{"compound": "Ac2FeN3", "space_group": "No. 71", "system": "P atom occupying a N lattice site (next to 2 Fe), 1 of 18 replaced", "method": "DFT (PBEsol)", "remark": "doubtful: the moment doesn't fit the electron count, so bands are partly filled on this k-mesh", "net spin magnetisation per cell [μ_B]": 0.600, "largest on-site spin moment [μ_B]": 2.031}
{"compound": "SrY2Te4", "space_group": "No. 63", "method": "DFT (PBEsol)", "ΔHf [eV/atom]": -1.49}
{"compound": "Ta2CrFe", "space_group": "No. 221", "method": "DFT (r2SCAN)", "average DOS within approximately ±0.4 eV of the Fermi level [states/eV per atom]": 0.680}
{"compound": "Ba2HgAsSb", "space_group": "No. 11", "method": "hybrid DFT (HSE06)", "computed min. direct gap [eV]": 0.750}